DFT results

Cu2WTe4 in I-42m | r²SCAN | r2SCAN high-frequency relative permittivity: 10.55